clean tungsten (110) surface, reaction MoCl5 → MoCl4* + Cl* at a full inhibitor layer of tris(dimethylamino)(methyl)silane (bound by SiMe(NMe2)3 → SiC5H15N2* + C2H6N*; 1.3 per nm²), less one molecule per cell,, supercell area of 1.48 nm² by r²SCAN+rVV10 (remark: not checked against measurements) => transition-state energy (relative to the separated reactants) -6.48 eV, activation barrier (from the adsorbed state) 0.43 eV, shift of the transition-state energy by the inhibitor (inhibited less uninhibited surface, each at its best site) 0.28 eV
Cu2O(100) with 5.6 bridging OH per nm² (a model of copper's native oxide), reaction [C2H5O]* + Hf(NMe2)4 → NMe2* + [C2H5O]Hf(NMe2)3 (Hf(NMe2)4 = tetrakis(dimethylamido)hafnium) at a full inhibitor layer of ethanol (bound by EtOH + OH* → C2H5O* + H2O; 5.6 per nm²), 1.43 nm² cell by optB88-vdW//r²SCAN+rVV10 (remark: not checked against measurements; a higher saddle may lie on the way; from a constrained structure, not a true saddle) => transition-state energy (relative to the separated reactants) 1.38 eV, activation barrier (from the adsorbed state) 2.17 eV
amorphous SiO2 with 4.1×10¹⁴ OH/cm², reaction O-[C8H11O2Si]* + MoCl5 → O-MoCl4* + [C8H11O2Si]Cl at a full inhibitor layer of trimethoxy(phenyl)silane (bound by SiPh(OMe)3 + H* → SiC8H11O2* + CH4O; 2.1 per nm²), less one molecule per cell,, supercell area of 1.45 nm² by HSE06-D3(BJ)//r²SCAN+rVV10 (remark: not checked against measurements; one patch of a glass that a learned potential made; the reference layer relaxed to a lower form; the slab has a lower form) => transition-state energy (relative to the separated reactants) 1.32 eV, activation barrier (from the adsorbed state) 2.66 eV, reaction energy (from the separated reactants to the adsorbed products) -0.15 eV, reaction energy (from the separated reactants to the separated products) 0.28 eV
amorphous HfO2 with 6.7×10¹⁴ OH/cm², reaction O-H* + HfCp(OMe)3 → O-Hf(C5H5)(OMe)2* + MeOH (HfCp(OMe)3 = (cyclopentadienyl)trimethoxohafnium) at a full inhibitor layer of bis(dimethylamino)dimethylsilane (bound by SiMe2(NMe2)2 + H* → SiC4H12N* + C2H7N; 1.7 per nm²), less one molecule per cell,, supercell area of 1.19 nm² by HSE06-D3(BJ)//r²SCAN+rVV10 (remark: not checked against measurements; one patch of a glass that a learned potential made) => transition-state energy (relative to the separated reactants) -1.60 eV, activation barrier (from the adsorbed state) 0.41 eV, shift of the transition-state energy by the inhibitor (inhibited less uninhibited surface, each at its best site) 0.34 eV, reaction energy (from the separated reactants to the adsorbed products) -1.63 eV, reaction energy (from the separated reactants to the separated products) -1.64 eV
bare Ru(0001), reaction HfCl4 → HfCl3* + Cl* at a full inhibitor layer of 2,2,6,6-tetramethyl-3,5-heptanedione (enol) (bound by Hthd → C11H19O2* + ½ H2; 1.9 per nm²), 1.57 nm² cell by optB88-vdW//r²SCAN+rVV10 (remark: not checked against measurements; a higher saddle may lie on the way; other bonds change too; the inhibitors move aside, over an unknown barrier) => transition-state energy (relative to the separated reactants) -2.37 eV, shift of the transition-state energy by the inhibitor (inhibited less uninhibited surface, each at its best site) -0.13 eV
clean (100)-oriented TiN surface, reaction MoCl5 → MoCl4* + Cl* at a full inhibitor layer of ethanol (bound by EtOH → C2H5O* + ½ H2; 6.7 per nm²), less one molecule per cell,, supercell area of 1.78 nm² by rev-vdW-DF2//r²SCAN+rVV10 (remark: not checked against measurements; from a constrained structure, not a true saddle) => transition-state energy (relative to the separated reactants) -1.45 eV, activation barrier (from the adsorbed state) 0.57 eV, shift of the transition-state energy by the inhibitor (inhibited less uninhibited surface, each at its best site) 3.38 eV
amorphous Al2O3 with 7.2 OH per nm², reaction O-H* + MoCl5 → O-MoCl4* + HCl at a full inhibitor layer of bis(dimethylamino)dimethylsilane (bound by SiMe2(NMe2)2 + H* → SiC4H12N* + C2H7N; 1.8 per nm²), less one molecule per cell,, 1.11 nm² cell by optB88-vdW//r²SCAN+rVV10 (remark: not checked against measurements; one patch of a glass that a learned potential made; the slab has a lower form) => transition-state energy (relative to the separated reactants) -1.24 eV, activation barrier (from the adsorbed state) 0.50 eV, shift of the transition-state energy by the inhibitor (inhibited less uninhibited surface, each at its best site) -0.01 eV, reaction energy (from the separated reactants to the adsorbed products) -2.09 eV, reaction energy (from the separated reactants to the separated products) -1.58 eV
(0001)-oriented wurtzite ZnO with a hydroxyl-terminated surface carrying 5.6 bridged OH groups/nm², reaction aniline → NHPh* + H* (by N-H scission), supercell area of 1.08 nm² by ωB97M-V//r²SCAN+rVV10 (remark: r2SCAN+rVV10 missed its lab check on barriers; the polar slab has an unscreened field) => transition-state energy (relative to the separated reactants) -1.14 eV
amorphous Si3N4 with 4.3×10¹⁴ cm⁻² NH2 and 4.3×10¹⁴ cm⁻² NH, reaction N-H* + HfCp(NMe2)3 → N-Hf(C5H5)(NMe2)2* + HNMe2 (HfCp(NMe2)3 = (cyclopentadienyl)tris(dimethylamido)hafnium) at a full inhibitor layer of benzotriazole (bound by benzotriazole + NH2* → C6H4N3* + NH3; 3.4 per nm²), less one molecule per cell,, supercell area of 1.16 nm² by r²SCAN+rVV10 (remark: not checked against measurements; its edge-sharing tetrahedra may be unusually reactive; one patch of a glass that a learned potential made; the slab has a lower form) => transition-state energy (relative to the separated reactants) 0.64 eV, activation barrier (from the adsorbed state) 1.63 eV, shift of the transition-state energy by the inhibitor (inhibited less uninhibited surface, each at its best site) 1.12 eV, reaction energy (from the separated reactants to the adsorbed products) 0.46 eV, reaction energy (from the separated reactants to the separated products) 0.33 eV
clean copper (111) surface, reaction Ru(chd)(CO)3 → Ru(CO)3* + chd* (Ru(chd)(CO)3 = tricarbonyl(1,3-cyclohexadiene)ruthenium), supercell area of 0.88 nm² by rev-vdW-DF2//r²SCAN+rVV10 (remark: r2SCAN+rVV10 missed its lab check on barriers; a lower path may exist; crowded by its periodic images) => transition-state energy (relative to the separated reactants) -0.52 eV, largest barrier from a minimum on the path itself 0.34 eV
a-Si2N2O, reaction Si-O + NH3 → Si-NH2 + H-O of one molecule with one Si-O bond, minimum over the sampled bonds of this type by r²SCAN+rVV10 (remark: barely checked against measurements; a learned potential made the glass; probably about 0.2 eV too low, to judge by coupled cluster on molecules; the attacked bond doesn't fully break) => transition-state energy (relative to the free gas and the empty glass) 0.25 eV
P-doped silica glass (PSG, atomic P/Si = 1/8, Si32P4O74 supercell), reaction Si-O + H2 → Si-H + H-O of one molecule with one Si-O bond, minimum over the sampled bonds of this type by r²SCAN on r²SCAN+rVV10 geometries (remark: barely checked against measurements; the glass is a bond-switching model; probably about 0.2 eV too low, to judge by coupled cluster on molecules) => transition-state energy (relative to the free gas and the empty glass) 2.10 eV